PbS₃U in Pnma, No. 62 / r²SCAN+rVV10 / distance between the nearest uranium and sulfur atoms: 2.64 Å / distance between the nearest lead and sulfur atoms: 2.77 Å